DFT results

Bi1 Ga1 In1 O6 Sb1 (R3), at 2 GPa
functional: DFT (r2SCAN)
volume per atom: 13.3 Å³/atom

BeCd3S2Te2 (Fmm2)
functional: DFT-PBEsol
B_0: 54 GPa

Cu3 K3 Sb2 (R-3m)
functional: DFT (LDA)
remark: without LO-TO splitting
highest optical phonon frequency at Γ: 264 cm-1

Al1 Hf4 Pb1 (I422)
functional: DFT-PBEsol
volume per atom: 21.1 Å³/atom

Ni2 Ta1 Zr3 (Fmm2)
functional: DFT (r2SCAN)
room-temperature resistivity: 68.9 micro-ohm cm

As1 Cd1 N1 Si1 (I2₁2₁2₁)
functional: DFT-PBEsol
volume per atom: 17.2 Å³/atom

Mo1 Si1 Ta1 (Cmcm)
functional: DFT (r2SCAN)
theoretical bandgap: 0.00 eV

Hg2 S1 Se3 Si1 (P1)
functional: PBEsol+D3(BJ)
electron band mass: 0.14 m_e

Al1 Bi1 La1 O6 Ru1 (R3)
functional: MACE-MPA-0 (machine-learned potential)
VRH shear modulus G: 48.37 GPa
VRH-averaged elastic modulus E: 130.2 GPa
highest zone-center phonon frequency of the computed cell: 580.8 cm-1
ΔE_mix vs. R-3 La₂RuAlO₆ and R-3 Bi₂RuAlO₆: 8.284 meV/atom
polycrystalline Poisson's ratio ν (Hill average): 0.346
v_L (polycrystal): 5.107 km/s

Sc2In3AlN6 (Cmmm)
functional: DFT (r2SCAN)
electron band mass: 0.17 m_e

Mo1 Se3 (Pnma)
functional: rSCAN
theoretical bandgap: 0.43 eV

Al2SSe2 (Cc)
functional: DFT-PBEsol
remark: doubtful: two programs disagree under PBEsol
volume per atom: 23.6 Å³/atom

BaLaPd2P2 (P-3m1), at 6 GPa
functional: PET-MAD-S 1.6 (machine-learned potential)
frequency of the lowest Γ-point optical mode (negative values denote imaginary frequencies): 86.00 cm-1

Cd3 In3 P3 S1 Se2 (Cm), at 1.5 GPa
functional: hybrid DFT (HSE06)
theoretical bandgap: 1.53 eV

Ag5 Au1 Ti2 (Cmmm)
functional: DFT (LDA)
average DOS within approximately ±0.4 eV of the Fermi level: 1.050 states/eV per atom
spin polarization near E_F: 8.49 %
largest atomic spin magnetic moment: 0.357 μB

Cd1 Hg1 Se4 Zn2 (I-4)
functional: DFT-PBEsol
frequency of the lowest Γ-point optical mode (negative values denote imaginary frequencies): 37.72 cm-1

Al2 C1 O1 (P-4m2)
functional: PET-OMat-S (machine-learned potential)
volume per atom: 11.3 Å³/atom

Ag2 Se3 Ti1 (Imm2)
functional: DFT (r2SCAN)
formation energy from the elements: -0.64 eV per atom

Ta3TiW2C3 (P3m1)
functional: PET-OMat-S (machine-learned potential)
formation energy from the elements: -0.45 eV per atom

Ti3Te (Pm-3n)
functional: DFT (LDA)
average DOS within approximately ±0.2 eV of the Fermi level: 1.477 states/eV per atom

ordered Ge₀.₈Si₀.₂ (R3m)
functional: MACE-MPA-0 (machine-learned potential)
frequency of the lowest Γ-point optical mode (negative values denote imaginary frequencies): 50.07 cm-1

Rh2 Sc2 Zn1 (Immm)
functional: DFT-PBEsol
B_0: 134 GPa

MoO₃-II (P2₁/m), biaxially strained by +4.5% in the (001) plane, cell otherwise fixed
functional: rVV10
frequency of the lowest Γ-point optical mode (negative values denote imaginary frequencies): 90.66 cm-1

Al1 Ga2 In1 Sb4 (R3m)
functional: HISS+SOC
volume per atom: 30.0 Å³/atom

Ge1 Ni1 Zr1 (P4/nmm)
functional: DFT (r2SCAN)
lattice constant a: 3.840 Å
lattice constant c: 6.422 Å
ρ: 7.805 g/cm3
mean nearest-neighbour distance: 2.556 Å

FeCuAl (P4/nmm)
functional: SevenNet-0 (machine-learned potential)
formation energy from the elements: -0.25 eV per atom

Rb2AuAgTe2 (C2/m)
functional: DFT-PBEsol
ε_s: 8.5

CsO4Br (F-43m), on the lattice of CsO4Cl
functional: HSE06+BSE
electron–hole binding energy of the lowest direct excitonic state: 3.310 eV
optical gap (lowest bright exciton): 4.155 eV

BaRhIrAl2 (I-4m2), on the lattice of BaRhIrSn2
functional: DFT (r2SCAN)
room-temperature resistivity: 41.4 micro-ohm cm

Pb5 S2 Se2 Te1 (R3m), under uniaxial strain of +2% in the [0001] direction, other dimensions fixed
functional: hybrid DFT (HSE06)
theoretical E_g^dir: 1.035 eV
energy relative to the unstrained structure: 2.110 meV/atom
uniaxial stress σ (positive in tension): 0.954 GPa

Ag3 Pd2 (R-3m)
functional: EAM (force field)
volume per atom: 16.0 Å³/atom

N2 Nb1 Zr3 (Amm2)
functional: hybrid DFT (HSE06)
average DOS within approximately ±0.2 eV of the Fermi level: 0.328 states/eV per atom